Computed values

crystal; symmetry; system; method; formation energy E_f [eV]
Cd6S5Se; R3; neutral Se-on-S antisite (site 1 of 3), 24-atom cell, from the pure elements; PET-MAD-S 1.6+D3(BJ) (machine-learned potential); 0.25